beta-LuAlB4, relaxed using the r2SCAN functional, c the shortest axis and b the longest; r2SCAN + Boltzmann transport with a constant mean free path (remark: not checked against measurements); transverse orbital magnetoresistance Δρ/ρ (averaged over three axes, with field times mean free path at 100 T nm) 3.5 %; transverse orbital magnetoresistance Δρ/ρ (averaged over three axes, with field times mean free path at 1000 T nm) 61 %; longitudinal orbital magnetoresistance Δρ/ρ (averaged over three axes, with field times mean free path at 100 T nm) 1.9 %; longitudinal orbital magnetoresistance Δρ/ρ (averaged over three axes, with field times mean free path at 1000 T nm) 25 %
a free-standing (111) film of 3 cation layers cut from polar orthorhombic (Pca21) Hf0.5Zr0.5O2, polar axis c, Hf and Zr in alternate planes, with 4 × (O replaced by 2 F) on each face per 45 Å² cell; HSE06 on r2SCAN+rVV10 geometries (remark: not checked against measurements; it may have no barrier to the lower form; only metastable; the k-mesh can miss a band edge); ionisation energy (polarization's positive face) 10.37 eV; ionisation energy (polarization's negative face) 10.19 eV; electron affinity (polarization's positive face) 4.32 eV; electron affinity (polarization's negative face) 4.15 eV; calculated band gap (counting any surface states) 6.04 eV
InGaZnO4 in a low-density amorphous state at 5.53 g/cm³, Zn atom (bonded to 4 O; 3.24 Å from the defect) at interstitial H (charge +1; as a hydroxyl; nearest metals Zn at 2.5 Å, In at 2.6 Å, Zn at 2.6 Å, Ga at 2.7 Å and Zn at 2.9 Å); DFT-r2SCAN (remark: not checked against measurements; a learned potential made the glass; the structure isn't a minimum in HSE06; includes a lasting rearrangement of the glass; without the cell's charged background, about 0.2 eV higher per unit of positive charge; with the core hole its sign may differ); initial-state Zn 1s binding-energy shift (relative to its element's mean in the defect-free film) -0.55 eV; initial-state Zn 1s binding-energy shift (relative to the same atom without the defect) -0.04 eV
surface reaction AlH3(N(CH3)3)(ads) → AlH3(ads) + N(CH3)3(ads) on Al3Ta(110) with Al termination; rev-vdW-DF2; Al-N distance in the transition state (breaking bond) 2.75 Å; magnitude of the transition state's imaginary frequency (rigid slab) 51 cm-1; net Bader charge on the adsorbate in the transition state -0.71 e; zero-point correction to the forward barrier -0.05 eV
clean (110) surface of RuAl, surface Ru atom (bonded to 6 Al and 4 Ru, and to Cl and W of the adsorbate; 0.2 Å above the adsorbate-free surface's top heavy atom; one of 2 alike) beside reacted WOCl4 (split into Cl3OW (on Al and Ru) and Cl (on Al and Ru)), surface coverage 1.00 nm⁻²; PBEsol ΔSCF on r2SCAN+rVV10 geometries (remark: its lab check passed, but had no case like this; other products may be lower); core-level Ru 3d5/2 binding-energy shift (relative to the substrate's own line) 0.48 eV
the gas-phase reaction Ta(NtBu)(NEt2)3 + SiH4 → Ta(NtBu)H(NEt2)2 + SiH3(NEt2); ωB97M-V (remark: not checked against measurements); activation enthalpy at 298 K (one step, from separated reactants) 54.8 kJ/mol; Gibbs energy of activation at 298 K and 1 bar (one step, from separated reactants) 109 kJ/mol; Gibbs energy of activation at 500 K and 1 bar (one step, from separated reactants) 145 kJ/mol; Gibbs energy of activation at 700 K and 1 bar (one step, from separated reactants) 180 kJ/mol; activation entropy at 298 K and 1 bar (one step, from separated reactants) -181 J/(mol K)
gaseous HNSi, name: iminosilylene; B2GP-PLYP-D3(BJ)//ωB97X-D3(BJ) (remark: more diffuse functions might bind the anion more; the ion is at best metastable); adiabatic electron affinity -0.27 eV
GaAs, migration of the P_{As}–V_{As} pair, path: the lowest for long-range travel, charge -1; DFT-HSE06 (remark: the same calculation in r2SCAN missed its lab check); migration volume (positive if pressure raises the barrier) 10.3 Å³; slope of the migration barrier with tensile biaxial strain in the (001) plane (minimum over orientations) -179 meV/%; slope of the migration barrier with tensile biaxial strain in the (001) plane (maximum over orientations) 103 meV/%; slope of the migration barrier with tensile strain under uniaxial stress along [110] (minimum over orientations) -118 meV/%; slope of the migration barrier with tensile strain under uniaxial stress along [110] (maximum over orientations) 106 meV/%
GeAsSe in Pnna, No. 52, interstitial phosphorus atom (P_{i}); r2SCAN+rVV10 (remark: the guest may have taken a host atom's site); Bader charge of the P atom (defect charge +3) -0.40 e; Bader charge of the P atom (defect charge +2) -0.44 e
Ni2SbTe2 in P63/mmc, No. 194, after r2SCAN structural relaxation; LAK (remark: without dispersion, so weakly bound layers or chains may lie too far apart); product ρλ of resistivity and mean free path (constant mean free path, along a) 16.8 ×10⁻¹⁶ Ω m²; product ρλ of resistivity and mean free path (constant mean free path, along c) 72.7 ×10⁻¹⁶ Ω m²; product ρλ of resistivity and mean free path (constant mean free path, from the conductivity's mean over directions) 22.6 ×10⁻¹⁶ Ω m²
CoSi2 in Fm-3m, No. 225, free-standing 1.24 nm thick (100) film, 9 atomic layers, Si-terminated on both sides, ordered F adlayer of 7.1 atoms/nm² on the top surface, T = 300 K, transport along [001]; RPBE on rescaled r2SCAN geometries (remark: not checked against measurements); ballistic conductance per width (Fermi level shifted by -0.2 eV) 12.8 G₀/nm; ballistic conductance per width (Fermi level shifted by -0.1 eV) 12.5 G₀/nm; ballistic conductance per width (Fermi level shifted by +0.1 eV) 11.7 G₀/nm; ballistic conductance per width (Fermi level shifted by +0.2 eV) 10.6 G₀/nm
wurtzite BeO, interstitial fluorine atom (F_{i}); G₀W₀@r2SCAN + r2SCAN relaxation energies (remark: a lower state may be missing; the host's gap may be too narrow; the carriers probably lie mostly on the host's atoms; not converged with the cell's size; not checked against measurements); transition level above valence band (+1/-1) 3.82 eV
Rh in Fm-3m, randomly placed interstitial H atoms, 2.9 per 100 lattice sites; r2SCAN on PBEsol geometries; density of states at the Fermi level 1.1 states/(eV atom)
an O vacancy near the interface of Al2O3 on Al0.25Ga0.75N(0001), 1.7 Å into the amorphous Al2O3 from interface 2, the N face, (000-1), of Al0.25Ga0.75N against Al2O3, at a site bonded to 3 Al; HISS (remark: one site in one model; a metastable level in HSE06; the defect moves or rebonds away from this site; the same calculation in HSE06 missed its lab check); transition level above valence band of Al0.25Ga0.75N (+1/0) 2.53 eV
amorphous In-Zn oxide (In:Zn = 1:2), In atom (neighbours O at 2.13, 2.15, 2.18, 2.19 and 2.46 Å; H at 1.86 Å; nearest metal Zn at 3.10 Å; 1.86 Å from the defect) at interstitial H (charge -1; as H on metal; nearest metals In at 1.9 Å, In at 1.9 Å, In at 3.1 Å, Zn at 3.1 Å and Zn at 3.2 Å); LAK ΔSCF on r2SCAN geometries (remark: not checked against measurements; a learned potential made the glass; usually not the lowest form at this charge; without the cell's charged background, about 0.2 eV higher per unit of positive charge); core-level In 3d binding-energy shift (relative to its element's mean in the defect-free film) 0.12 eV
a-In–Ga–Zn–O with cation ratio In:Ga:Zn = 2:1:2, O atom (neighbours Ga at 1.87 Å (which has 4 O), Ga at 1.88 Å (4 O), Zn at 2.16 Å (5 O); 1.51 Å from the defect) at an O vacancy (charge +2; the missing O was bonded to 2 In, 1 Ga and 1 Zn; nearest metals Zn at 1.9 Å, Ga at 2.0 Å, In at 2.4 Å, In at 2.6 Å and Ga at 3.3 Å), broadened by 1 eV, energy scale aligned to the experimental peak of ZnO; r2SCAN with half a core hole (remark: such values missed their lab check; a learned potential made the glass); onset of the O K-edge absorption (where the cross-section reaches 0.25 Mb) 532.12 eV; centroid of the O K-edge absorption (over 528 to 548 eV) 538.66 eV; peak energy of the O K-edge absorption (1st of 3 peaks) 534.9 eV; peak energy of the O K-edge absorption (2nd of 3 peaks) 539.0 eV; peak energy of the O K-edge absorption (3rd of 3 peaks) 540.9 eV